First-principles data

Formula & System & Method & Remark & Transition-state energy (relative to the free gas and the empty glass) [eV] & Activation barrier (from the molecule's lowest state beside the bond) [eV] \\
\hline
amorphous SiO2 & reaction Si-O + HF → Si-F + H-O of one molecule with one Si-O bond, at one 1.62 Å bond picked for a low transition state, with the attacked Si bonded to 4 O, and the leaving O to 2 Si at an angle of 128° to the bond & r2SCAN+rVV10 & barely checked against measurements; a learned potential made the glass; probably about 0.2 eV too low, to judge by coupled cluster on molecules; the highest of 2 saddles & 0.45 & 0.88 \\